## aqueous cleavage of the Si-O bond of SiF-O at a corner of the cube Si8O12, whose other corners bear H (a cluster model of SiO2) by HF2⁻, 3 additional explicit water molecules, 1 M etchant, associative mechanism
LC-ωPBE-D3(BJ)/SMD//B3LYP-D4 results
remark: this method missed its lab check; in ωB97M-V/SMD it lies below a neighboring minimum, so is no barrier from that side
Gibbs energy of the third transition state relative to the separated reactants (H transfer, 25 °C): 33.8 kJ/mol

## host O atom near the interface of a-Al2O3 on a-In3GaZn2O8, 2.0 Å into the amorphous Al2O3 from interface 1, total charge +1, reaction: O-H → H on another O, sought towards the channel's middle
r2SCAN + transition-state theory with a kT/h prefactor results
remark: one path at one site in one model; not checked against measurements
log10 of the zero-point-corrected forward rate per second (at 125 °C): 0.2
log10 of the zero-point-corrected forward rate per second (at 400 °C): 5.6
log10 of the zero-point-corrected reverse rate per second (at 125 °C): -3.5
log10 of the zero-point-corrected reverse rate per second (at 400 °C): 3.4

## an extra Sc atom in organosilicate glass (SiCOH) with one methyl group to each Si, charge +1, Fermi level at mid-gap, mean over cells' lowest sites
DD-PBE0 on r2SCAN geometries results
remark: not checked against measurements; the glass is a bond-switching model
solution energy (against a free Sc atom): -4.00 eV

## a-In–Ga–Zn–O with cation ratio In:Ga:Zn = 1:1:4, O atom (neighbours Ga at 1.81 Å (which has 4 O), Ga at 1.85 Å (4 O), In at 2.52 Å (6 O); 2.66 Å from the defect) at interstitial H (charge -1; as H on metal; nearest metals Zn at 1.6 Å, Ga at 2.2 Å, Ga at 2.6 Å, Ga at 3.0 Å and Zn at 3.1 Å)
r2SCAN results
remark: not checked against measurements; a learned potential made the glass; usually not the lowest form at this charge; includes a lasting rearrangement of the glass; without the cell's charged background, about 0.2 eV higher per unit of positive charge; with the core hole its sign may differ
initial-state O 1s binding-energy shift (relative to its element's mean in the defect-free film): -0.39 eV
initial-state O 1s binding-energy shift (relative to the same atom without the defect): -0.80 eV

## GaAlAs2 (space group P-4m2) in which Be replaces 3.12% of the Al atoms (3.4×10²⁰ cm⁻³), neutral dopants arranged periodically in an ordered alloy, fixed undoped r2SCAN cell, without spin-orbit interaction
LAK on r2SCAN geometries results
remark: not checked against measurements
energy of the conduction valley at Γ relative to the band edge (undoped host): 0.144 eV
change on doping in the energy of the conduction valley at Γ relative to the band edge: 0.002 eV
energy of the conduction valley at 0.94 of the way from Γ to M relative to the band edge (undoped host): 0.248 eV
change on doping in the energy of the conduction valley at 0.94 of the way from Γ to M relative to the band edge: 0.007 eV

## c-CH(SiH3)CHCHCHCH on Ti5Si3(0001) with mixed Si/Ti termination
optB88-vdW//rev-vdW-DF2 results
remark: the same calculation in rev-vdW-DF2 missed its lab check on binding energies; the program warned about an electronic state; some starts fell apart, so it may be short-lived
harmonic free energy of adsorption at 10 Pa (200 °C): -1.21 eV
harmonic free energy of adsorption at 10 Pa (300 °C): -0.93 eV
harmonic free energy of adsorption at 10 Pa (400 °C): -0.65 eV

## sphalerite-type GaN with Sr and Zr occupying 4.17% and 4.17% of the cation sublattice, respectively, relaxed lattice parameters and positions (zero stress), one Ga44Sr2Zr2N48 SQS, no configurational averaging
HSE06 on r2SCAN+rVV10 geometries results
remark: not checked against measurements
highest filled level relative to the wurtzite phase's (aligned at the anions): 0.41 eV
lowest empty level relative to the wurtzite phase's (aligned at the anions): -0.17 eV

## β-Si3N4, C_{Si}–Hf_{Si} pair, charge +1, spin 1/2, about C1 symmetry, nucleus: N with 2 Si at 1.73 Å, with the most spin
r2SCAN on HSE06 geometries results
remark: in a test radical the isotropic part was over 25% off the all-electron value
isotropic ¹⁴N hyperfine coupling a: 46.0 MHz
axial ¹⁴N hyperfine coupling b (A∥ = a + 2b): 35.7 MHz

## amorphous In-Zn mixed oxide with a molar In-to-Zn ratio of 1:3, O atom (bonded to 2 In and 2 Zn; 2.65 Å from the defect) at an O vacancy (charge +2; the missing O was bonded to 3 In and 1 Zn; nearest metals In at 2.0 Å, Zn at 2.3 Å, In at 2.4 Å, In at 2.7 Å and In at 3.5 Å)
r2SCAN results
remark: not checked against measurements; a learned potential made the glass; includes a lasting rearrangement of the glass; without the cell's charged background, about 0.2 eV higher per unit of positive charge; with the core hole its sign may differ
initial-state O 1s binding-energy shift (relative to its element's mean in the defect-free film): 0.18 eV
initial-state O 1s binding-energy shift (relative to the same atom without the defect): 0.46 eV

## C1 Nb1 (Fm-3m, No. 225), vacancy-mediated tantalum diffusion, replacing niobium, with a niobium-site vacancy as its partner
PBEsol on r2SCAN geometries results
remark: the same calculation in r2SCAN missed its lab check; the ideal crystal is unstable in this method
activation energy of diffusion at a fixed vacancy concentration: 5.49 eV

## tetragonal Hf0.5Zr0.5O2 in P42/nmc with Sr at 3.12% of the cation sites, compensating O vacancies at 1.56% and non-compensating O vacancies at 3.12% of the O sites, relaxed lattice parameters and positions (zero stress), one Zr16Hf15SrO61 SQS, no configurational averaging
r2SCAN+rVV10 results
remark: not checked against measurements; the tetragonal cell is distorted, and is tetragonal only on average
shortest edge of the pseudocubic cell: 5.091 Å
middle edge of the pseudocubic cell: 5.094 Å
longest edge of the pseudocubic cell: 5.148 Å

## shorted FeCAP made of (001)-oriented Pca21 ZrO2 and W(110) electrodes, 8 cation planes thick, bcc W strained to fit the film, abrupt single-domain model, polarization counted from cubic fluorite, with 1/2 N added for each outermost cation at its top interface, polarized away from the top interface
RPBE on r2SCAN+rVV10 geometries results
remark: the same calculation in HSE06 missed its lab check
electron barrier (interface that the polarization points away from): 1.28 eV
electron barrier (interface that the polarization points toward): 1.68 eV
hole barrier (interface that the polarization points away from): 2.67 eV
hole barrier (interface that the polarization points toward): 2.28 eV

## zinc-blende SiGe (F-43m), vacancy of Ge next to interstitial O, an ordered alloy, net spin 0 μB at charge 0 and 1 μB at charge -1, in a metastable form at charge -1
r2SCAN results
remark: such values missed their lab check
relaxation energy (charge 0, from the geometry of charge -1): 0.11 eV
Huang Rhys factor (charge 0, from the geometry of charge -1): 9.0
effective phonon energy (charge 0, along the 0/-1 configuration coordinate): 12 meV
relaxation energy (charge -1, from the geometry of charge 0): 0.12 eV
Huang Rhys factor (charge -1, from the geometry of charge 0): 9.4
effective phonon energy (charge -1, along the 0/-1 configuration coordinate): 13 meV

## amorphous In-Ga mixed oxide with a molar In-to-Ga ratio of 1:2, Ga atom (bonded to 4 O; 3.90 Å from the defect) at interstitial H (charge +1; as a hydroxyl; nearest metals Ga at 2.4 Å, In at 2.6 Å, Ga at 3.1 Å, Ga at 3.2 Å and In at 3.2 Å)
HSE06 on r2SCAN geometries results
remark: such values missed their lab check; a learned potential made the glass; includes a lasting rearrangement of the glass
quadrupole coupling C_Q of ⁷¹Ga: -17.5 MHz

## pristine GaN(10-10), surface Ga atom (bonded to 3 N, and to 2 F of the adsorbate; level with the adsorbate-free surface's top heavy atom) beside intact adsorbed MoF6, adsorption density 1.01 nm⁻²
r2SCAN ΔSCF on r2SCAN+rVV10 geometries results
remark: its lab check passed, but had no case like this; its calibration, in a metal, may not carry over
core-level Ga 2p3/2 binding energy (from the vacuum level of the adsorbate-free surface, calibrated to one measured line): 1122.81 eV

## aqueous species Ce(C2H3O2)2(H2O)6²⁺, bicapped square antiprismatic, singlet, ligand bound by 4 carboxyl O; ligand, in any protonation state: acetate
ωB97M-V/SMD//B3LYP-D4 with 12 explicit outer waters results
total intrinsic atomic orbital charge on the outer waters: 0.56 e

## Ga1 In1 O4 Zn1 (P2/m, No. 10), Al_{Zn}–v_{In} pair, cation-ordered structure, In site coordinated by 6 O, average distance 2.19 Å, total magnetic moment 2 μB for q = 0 and 1 μB for q = -1
HISS results
remark: one charge is never the lowest (negative U); the same atoms are lower as another defect; the spin is unsure; such values missed their lab check
vertical emission energy if radiative (electron capture at charge 0): 1.13 eV
vertical photoionization energy (hole release from charge 0): 2.91 eV

## ferroelectric orthorhombic HfO2, O_{i}–O_{i} pair, charge -1, spin 1/2, about C1 symmetry, nucleus: O with 1 O at 2.01 Å and 3 Hf at 2.05 to 2.47 Å, part of the defect and with the most spin
PBEsol on HSE06 geometries results
remark: this charge is never the stable one; the electron may be partly the host's own
isotropic ¹⁷O hyperfine coupling a: -39.9 MHz
axial ¹⁷O hyperfine coupling b (A∥ = a + 2b): -75.0 MHz
quadrupole coupling eQVzz/h of ¹⁷O: -6.48 MHz
net spin on the atom (in its Voronoi cell): 0.468 electrons

## Pca2₁ ZrO2 with Al on 6.25% and Ta on 6.25% of the cation sites, epitaxially strained to the (001) plane of the polar phase at +2% biaxial strain, in its own lowest-energy orientation, single Zr28Al2Ta2O64 SQS
r2SCAN results
remark: not checked against measurements
energy relative to the monoclinic film: 59.0 meV per formula unit

## monoclinic ZrO2 (P2_1/c, No. 14), N_{O}–Si_{Zr} pair, charge +2, spin 1/2, on the O site with 3 Zr at a mean 2.09 Å, about C1 symmetry, nucleus: O with 3 Zr at 2.05 to 2.15 Å, 2.69 Å from the atom with the most spin
HSE06 results
remark: the sign means little, as η is near 1
quadrupole coupling eQVzz/h of ¹⁷O: 0.88 MHz
field-gradient asymmetry η: 0.92

## amorphous Ga2O3, Ga atom (bonded to 4 O; 3.09 Å from the defect) at an O vacancy (charge +2; the missing O was bonded to 3 Ga; nearest metals Ga at 2.3 Å, Ga at 2.3 Å, Ga at 2.5 Å, Ga at 3.1 Å and Ga at 3.1 Å)
HSE06 on r2SCAN geometries results
remark: such values missed their lab check; a learned potential made the glass
quadrupole coupling C_Q of ⁷¹Ga: 13.5 MHz

## second TS of aqueous Si–N bond scission by the HF/H3O⁺ pair in Si(OH)3-N(CH3)SiH3 (a molecular model of SiCN), 3 further explicit waters, etchant at 1 mol/L, its parts already together, associative path; at this point: Si-N breaks
B3LYP-D4/C-PCM results
Si-N distance (bond to the leaving group): 2.760 Å
magnitude of the imaginary frequency: 65 cm-1

## gas-phase TS for protolytic formation of MoO(CH3CH2O)Cl3 from MoOCl4 and CH3CH2OH with release of HCl, reaction path with spin multiplicity 1
ωB97X-D3(BJ) results
Mo-Cl distance (breaking bond): 2.79 Å
Mo-Cl Mayer bond order (breaking bond): 0.49
H-O distance (breaking bond): 1.25 Å
H-O Mayer bond order (breaking bond): 0.36
Mo-O distance (forming bond): 2.00 Å
Mo-O Mayer bond order (forming bond): 0.67

## Zn replacing Hf near the interface of an amorphous HfO2 layer on amorphous InGaZn4O7, z = 1.7 Å into a-HfO2 (z = 0 at interface 1), bonding neighbors: 7 O
HSE06 results
remark: one site in one model; the glass itself may hold the carrier; includes a wider rearrangement of the stack; this method missed its lab check; includes rebonding
vertical level above valence band of amorphous InGaZn4O7 (charge -1 to -2): 2.24 eV
relaxation energy after the vertical transition (charge -1 to -2): 1.40 eV
mass-weighted displacement ΔQ between the charge states (-1/-2): 12.5 amu^½ Å